Calculated properties

Within WC, α-TiPt is found to have a reflectance R at λ = 589 nm of 48.83 %, a n at 589 nm of 3.428, an extinction coefficient κ (λ = 589 nm) of 2.681, a n at 193 nm of 1.498 and an extinction coefficient κ (λ = 193 nm) of 2.482.
Within MS-B86bl, MoPbO2 [P3m1] is found to have a reflectance R at λ = 589 nm of 62.56 %, a n at 589 nm of 1.339, an extinction coefficient κ (λ = 589 nm) of 2.972, a n at 193 nm of 2.079 and an extinction coefficient κ (λ = 193 nm) of 1.094.
Within DFT (PBEsol), inverse perovskite Ti3InN is found to have a reflectance R at λ = 589 nm of 55.53 %, a n at 589 nm of 4.633, an extinction coefficient κ (λ = 589 nm) of 3.153, a n at 193 nm of 1.241 and an extinction coefficient κ (λ = 193 nm) of 2.381.
Cd2WNbN4 [P-6m2] (at 10 GPa) was studied in DFT (PBEsol), where its reflectance R at λ = 589 nm equals 34.42 %, its n at 589 nm equals 3.498, its extinction coefficient κ (λ = 589 nm) equals 1.051, its n at 193 nm equals 2.580 and its extinction coefficient κ (λ = 193 nm) equals 2.518.
Ta3Cu5 [Cmmm] (cell parameters taken from Ta3Co5) was studied in DFT (PBEsol), where its reflectance R at λ = 589 nm equals 57.72 %, its n at 589 nm equals 2.616, its extinction coefficient κ (λ = 589 nm) equals 3.417, its n at 193 nm equals 1.902 and its extinction coefficient κ (λ = 193 nm) equals 2.353.
FeCo5Al4 [P4/mmm] (at 5 GPa) was studied in DFT (PBEsol), where its reflectance R at λ = 589 nm equals 56.43 %, its n at 193 nm equals 2.108 and its extinction coefficient κ (λ = 193 nm) equals 2.077.
Ir4CoAl5 [P4/mmm] (+2.4% (001) biaxial strain, out-of-plane dimension fixed) was studied in DFT (PBEsol), where its reflectance R at λ = 589 nm equals 49.62 %, its n at 589 nm equals 2.688, its extinction coefficient κ (λ = 589 nm) equals 2.782, its n at 193 nm equals 2.698 and its extinction coefficient κ (λ = 193 nm) equals 1.888.
HfZrTaSe6 [R3] was studied in DFT (LDA), where its reflectance R at λ = 589 nm equals 38.55 %, its n at 589 nm equals 2.192, its extinction coefficient κ (λ = 589 nm) equals 2.020, its n at 193 nm equals 1.997 and its extinction coefficient κ (λ = 193 nm) equals 2.222.